{"formula": "chalcopyrite zinc tin arsenide", "xc": "DFT-PBEsol", "remark": "without LO-TO splitting", "maximum zone-center phonon frequency (no LO-TO splitting) [cm^-1]": 239}
{"formula": "AuAg", "sg": "P4/nmm", "xc": "PET-MAD-S 1.6 (machine-learned potential)", "V/N [Å³ per atom]": 17.6}
{"formula": "ordered Sr3As1.5P0.5", "sg": "Cm", "xc": "PET-MAD-S 1.6 (machine-learned potential)", "remark": "doubtful: it relaxed to a cell whose proportions differ from the given one's by over 8%", "aggregate shear-wave velocity VS [km/s]": 1.699, "elastic-constant Debye temperature TD [K]": 176.0}
{"formula": "Ir4YLa", "sg": "F-43m", "xc": "SevenNet-0 (machine-learned potential)", "remark": "without LO-TO splitting", "maximum zone-center phonon frequency (no LO-TO splitting) [cm^-1]": 155}
{"formula": "CuTa", "sg": "P4/nmm", "xc": "DFT (LDA)", "lowest ω_opt(Γ) (< 0 if imaginary) [cm^-1]": 107.8}
{"formula": "BiRb2CsF6", "sg": "R3", "case": "+1% equibiaxial strain in (0001)", "xc": "r²SCAN+SOC", "energy difference ΔE with respect to the unstrained lattice [meV per atom]": 0.701, "average in-plane stress (σxx + σyy)/2 (tensile > 0) [GPa]": 0.498}
{"formula": "Cd4Zn2STe5", "sg": "P3m1", "xc": "DFT-r2SCAN", "ΔHf [eV atom⁻¹]": -0.54}
{"formula": "GaInPAs", "sg": "R3m", "case": "-3% equibiaxial strain in (0001)", "xc": "DFT-HSE06", "out-of-plane strain normal to (0001) [%]": 1.560}
{"formula": "NiHg", "sg": "Pm-3m", "xc": "r²SCAN+SOC", "DOS within ~0.2 eV of EF [states/eV per atom]": 0.601}
{"formula": "Pd3V", "sg": "Pm-3m", "case": "+2.4% equibiaxial strain in (111)", "xc": "MEAM (force field)", "remark": "not the ground state", "lowest ω_opt(Γ) (< 0 if imaginary) [cm^-1]": 126.9}
{"formula": "α′-gallium(III) sulfide", "sg": "Cc", "case": "uniaxially strained by -1.5% along [010], zero transverse strain", "xc": "DFT-HSE06", "lowest ω_opt(Γ) (< 0 if imaginary) [cm^-1]": 72.43}
{"formula": "Cu2CrScO4", "sg": "P2/m", "case": "on the lattice of Cu2CrGaO4", "xc": "HSEsol", "calculated band-gap energy [eV]": 3.29}
{"formula": "MoTaNb2", "sg": "Pmmm", "case": "fixed Nb2WMo cell", "xc": "DFT-PBEsol", "remark": "without LO-TO splitting", "maximum zone-center phonon frequency (no LO-TO splitting) [cm^-1]": 254}
{"formula": "rock-salt calcium selenide", "case": "uniaxial strain ∥ [111]: +1%", "xc": "optB88-vdW", "energy difference ΔE with respect to the unstrained lattice [meV per atom]": 0.616, "uniaxial normal stress (compression negative) [GPa]": 0.743}
{"formula": "InCuAgHf", "sg": "F-43m", "xc": "DFT-HSE06", "DOS within ~0.2 eV of EF [states/eV per atom]": 0.319, "mean carrier speed at the Fermi energy [10⁵ m/s]": 7.627}
{"formula": "aluminum monotelluride", "sg": "R3m", "xc": "r²SCAN+D3(BJ)", "V/N [Å³ per atom]": 31.2}
{"formula": "In3BAsSb3", "sg": "Pm", "xc": "MACE-MPA-0 (machine-learned potential)", "ΔHf [eV atom⁻¹]": 0.13}
{"formula": "SnLi2SSe2", "sg": "Imm2", "xc": "LC-ωPBE", "calculated band-gap energy [eV]": 6.61}
{"formula": "AlRuSr2O6", "sg": "Fm-3m", "case": "+1.5% equibiaxial strain in (001)", "xc": "HSE12s", "remark": "not the ground state", "largest local magnetic moment (spin contribution) [μB]": 1.861, "energy difference ΔE with respect to the unstrained lattice [meV per atom]": 5.349, "average in-plane stress (σxx + σyy)/2 (tensile > 0) [GPa]": 4.971}
{"formula": "AlGaZn2Li", "sg": "I-4m2", "xc": "DFT-PBEsol", "remark": "doubtful: the cell is unstable against strain in DFT", "elastic modulus C11 [GPa]": 30.05, "elastic modulus C12 [GPa]": 88.96, "elastic modulus C13 [GPa]": 44.56, "elastic modulus C33 [GPa]": 121.6, "elastic modulus C44 [GPa]": 19.38}
{"formula": "Al4Rh3Ru", "sg": "P4/mmm", "xc": "DFT-PBEsol", "elastic modulus C33 [GPa]": 375.2, "elastic modulus C44 [GPa]": 120.6, "ν (Hill average)": 0.263, "polycrystalline longitudinal sound velocity [km/s]": 6.769, "aggregate shear-wave velocity VS [km/s]": 3.838, "elastic-constant Debye temperature TD [K]": 538.7}
{"formula": "Al6Os2FeTi2Hf", "sg": "Imm2", "xc": "vdW-DF-cx", "remark": "doubtful: it includes the strain energy of another functional's geometry", "ΔHf [eV atom⁻¹]": -0.44}
{"formula": "In2Sr2O5", "sg": "C2/m", "xc": "DFT-r2SCAN", "calculated band-gap energy [eV]": 2.22}
{"formula": "ordered Cd0.4Zn0.6Te", "sg": "I-4m2", "xc": "bond-order (force field)", "remark": "without LO-TO splitting", "maximum zone-center phonon frequency (no LO-TO splitting) [cm^-1]": 237}